Calculated properties

According to DFT (PBEsol), Al2GaScO6 (space group Pm, No. 6) (remark: doubtful) has a direction-averaged hole mass mh (harmonic mean) of 3.784 m0.

According to r²SCAN+rVV10, AlSc6N7 (space group C2/m, No. 12) has a direction-averaged hole mass mh (harmonic mean) of 0.380 m0.

According to SCAN, Mo4SeTe7 (space group Pm) (-2.4% biaxial strain in the (001) plane) (remark: doubtful) has a direction-averaged hole mass mh (harmonic mean) of 0.770 m0.

According to DFT (PBEsol), ordered Mg0.5Zn0.5O (space group P-3m1, No. 164) (ε_[11-20] = +1.2%, uniaxial) has a direction-averaged hole mass mh (harmonic mean) of 1.247 m0, an E_strain of 1.009 meV/atom and a uniaxial stress (tension positive) of 2.837 GPa.

According to r2SCAN meta-GGA, LiNa5S6 (space group Amm2, No. 38) (under biaxial strain of -1.5% in the (001) plane) has a direction-averaged hole mass mh (harmonic mean) of 0.928 m0, an E_strain of 1.963 meV/atom and an average of the two in-plane principal stresses (tension taken as positive) of -1.003 GPa.

At the optB88-vdW level, 2H-WSSe (under biaxial strain of -2% in the (0001) plane) shows a direction-averaged hole mass mh (harmonic mean) of 0.912 m0, an E_strain of 13.02 meV/atom and an average of the two in-plane principal stresses (tension taken as positive) of -5.377 GPa.

According to DFT (PBEsol), SnTi2PbO6 (space group P4/mmm, No. 123) has a direction-averaged hole mass mh (harmonic mean) of 0.395 m0.

At the DFT (PBEsol) level, Mg4ZnO5 (space group R-3m) shows a direction-averaged hole mass mh (harmonic mean) of 1.257 m0.

According to DFT (PBEsol), α-quartz SiO2 (space group P3221, No. 154) (under 6 GPa) (remark: doubtful) has a direction-averaged hole mass mh (harmonic mean) of 3.434 m0.

At the DFT (PBEsol) level, TaAgCs2S4 (space group Fddd, No. 70) shows a direction-averaged hole mass mh (harmonic mean) of 1.663 m0.

At the GLLB-SC level, ZrCdO2Br2 (space group P4mm, No. 99) (remark: doubtful) shows a direction-averaged hole mass mh (harmonic mean) of 1.706 m0.

When unstrained InP (F-43m) is measured, the hole mass is 0.6 m_e (298 K, density-of-states). According to r²SCAN+rVV10, zincblende InP (space group F-43m, No. 216) (ε = +2% along [111], all other strain components zero) has a direction-averaged hole mass mh (harmonic mean) of 0.161 m0.

According to PW91, PtHfSi (space group F-43m, No. 216) has a direction-averaged hole mass mh (harmonic mean) of 0.415 m0.

At the GLLB-SC level, ordered Ga0.75Al0.25N (space group P3m1, No. 156) shows a direction-averaged hole mass mh (harmonic mean) of 0.542 m0.

At the PBE+D3(BJ) level, HfSSe (space group C2/m, No. 12) (applied [010]–[001] shear of +0.75%) shows a direction-averaged hole mass mh (harmonic mean) of 0.278 m0, an E_strain of 0.215 meV/atom and a σ_shear of 0.401 GPa.

At the DFT (PBE) level, ordered NaTa0.5Nb0.5O3 (space group R3, No. 146) (under biaxial strain of -2% in the (0001) plane) (remark: doubtful) shows a direction-averaged hole mass mh (harmonic mean) of 2.495 m0.

According to DFT (PBE), ordered Sc0.25Ga0.25Al0.5N (space group Cm, No. 8) (under 10 GPa) (remark: doubtful) has a direction-averaged hole mass mh (harmonic mean) of 2.002 m0.

According to DFT-LDA, ordered Ba0.5Sr0.5WO4 (space group I-4, No. 82) (remark: doubtful) has a direction-averaged hole mass mh (harmonic mean) of 2.362 m0.

According to r2SCAN meta-GGA, In2YLaO6 (space group P3m1, No. 156) has a direction-averaged hole mass mh (harmonic mean) of 5.677 m0.

According to DFT-LDA, BiMnS3 (space group C2/m) (+2.25% biaxial strain in the (010) plane, other dimensions held) (remark: doubtful) has a direction-averaged hole mass mh (harmonic mean) of 0.940 m0.

According to DFT (PBEsol), BaCaMg4Sb4 (space group P2/m) has a direction-averaged hole mass mh (harmonic mean) of 0.229 m0.

At the DFT (PBE) level, rhombohedral BaTiO3 (space group R3m) (+1.5% biaxial strain in the (0001) plane) (remark: doubtful: the result may have an error that comes from the set-up or the analysis) shows a direction-averaged hole mass mh (harmonic mean) of 1.463 m0.

According to DFT (PBEsol), α-cristobalite-like CO2 (space group P41212) has a direction-averaged hole mass mh (harmonic mean) of 1.403 m0.

According to r2SCAN meta-GGA, InAl2Sc3N6 (space group P-1, No. 2) (P-1 configuration, 43% heteroatomic pairs) has a direction-averaged hole mass mh (harmonic mean) of 0.507 m0 and an energy difference ΔE with respect to the Cm ordered configuration of -3.308 meV/atom.

According to DFT (PBEsol), ordered Sn1.5Ge1.5N4 (space group R-3m, No. 166) (remark: doubtful) has a direction-averaged hole mass mh (harmonic mean) of 1.127 m0.

At the GFN1-xTB (tight binding) level, GeSi11 (space group C2) shows a direction-averaged hole mass mh (harmonic mean) of 0.289 m0.

At the PBE+D3 level, SnGeN2 (space group Ima2) shows a direction-averaged hole mass mh (harmonic mean) of 0.622 m0.

According to PBE+D3(BJ), Li2GeTeO6 (space group R3, No. 146) has a direction-averaged hole mass mh (harmonic mean) of 2.054 m0.

At the rev-vdW-DF2 level, ordered GeS0.25Te0.75 (space group Pm, No. 6) (ε_[001] = -1%, uniaxial) (remark: doubtful: the gap is so narrow that the bands may be inverted) shows a direction-averaged hole mass mh (harmonic mean) of 0.114 m0.

According to DFT (PBEsol), InLiPI (space group R3m, No. 160) (under 1 GPa) (remark: doubtful) has a direction-averaged hole mass mh (harmonic mean) of 0.380 m0.

According to DFT (PBEsol), NbTaAlYO8 (space group P2, No. 3) (ε_[010] = +2%, uniaxial) has a direction-averaged hole mass mh (harmonic mean) of 1.918 m0, an E_strain of 1.821 meV/atom and a uniaxial stress (tension positive) of 2.628 GPa.

At the PBE+D3(BJ) level, Mg2SiO4 (space group Fd-3m) (remark: doubtful) shows a direction-averaged hole mass mh (harmonic mean) of 5.794 m0.